Simulation summary

| Formula | Symmetry | System | Functional | E_strain [meV/atom] | Uniaxial stress (tension positive) [GPa] |
|---|---|---|---|---|---|
| monoclinic TaNbO5 | C2/m | uniaxially strained by -3.6% along [010], zero transverse strain | DFT (PBEsol) | 32.68 | -19.17 |